Au₂Cd₃ [#164] was studied in r2SCAN meta-GGA, where its E_f equals -0.22 eV/atom.

Sc2InN [Cmcm] was studied in r2SCAN meta-GGA, where its E_f equals -1.29 eV/atom.

NaCl-type BaTe was studied in r2SCAN+rVV10, where its E_f equals -2.11 eV/atom. Experiment gives it a formation enthalpy of -266 kJ/mol (NaCl type (B1), 298 K).

Within r2SCAN meta-GGA, CuGePSe [#29] is found to have an E_f of -0.22 eV/atom.

Within HSE06+D3, Na₂PdSe₂ [#36] is found to have an E_f of -0.98 eV/atom.

Within r2SCAN+rVV10, BiAlSe₃ [#36] is found to have an E_f of -0.69 eV/atom.

Ca₂Pt₇GaP₃ [#119] was studied in r2SCAN meta-GGA, where its E_f equals -0.93 eV/atom.

Ta₃Pd [#223] was studied in r2SCAN meta-GGA, where its E_f equals -0.17 eV/atom.